Computed values

Q: What does PBEsol give for GaB<sub>2</sub>N<sub>2</sub>P [No. 119] (remark: without LO-TO splitting)?
A: The top zone-centre optical mode is 926 1/cm.